Simulation summary

compound, space group, theory, remark, effective mass of electrons [m_0]
ZnSnS2, R3m, EV93, -, 0.57
CaSrBaB2O6, Cm, PBEsol, -, 0.60
Zn7CaS5Se3, P3m1, PBEsol, -, 0.16
V2MgBa2O8, R-3m, r²SCAN, -, 1.96
TiTlLiF6, P312, PBEsol, doubtful, 8.95
GaSeF, P21/m, SCAN, -, 0.38
PbBeN2, I-42d, mBJ+SOC, -, 0.21
K2SBr6, Fm-3m, PBEsol, -, 0.29